orthorhombic CoMnAs (No. 62)
functional: r²SCAN
volume: 13.3 Å³/atom